DFT results

- Zn on Hf's site near the interface of amorphous HfO2 on amorphous In3GaZn2O8, 5.8 Å into the amorphous HfO2 from interface 2, at a site bonded to 6 O: HSE (remark: one site in one model; shallow levels aren't counted) stable charge state at the a-In₃GaZn₂O₈ VBM 0.00 e, q at EF = E_CBM of amorphous In₃GaZn₂O₈ -2 e
- complex of one oxygen vacancy and 2 hydrogen atoms near the a-Al₂O₃/a-In₃GaZn₂O₈ interface, 5.2 Å into the amorphous Al2O3 from interface 1: HISS (remark: one site in one model; shallow levels aren't counted; the passivant doesn't stay bonded at the defect) stable charge state at the a-In₃GaZn₂O₈ VBM 4 e, q at EF = E_CBM of amorphous In₃GaZn₂O₈ 2 e